First-principles data

[rVV10] C28H18N6 [P-1]: maximum first-shell bond length around carbon = 1.499 Å
[DFT (PBEsol)] Y2FeC2 [C2/m], +1.5% biaxial strain in the (001) plane: maximum first-shell bond length around carbon = 1.874 Å, relative change in the (001) interplanar spacing = -0.903 %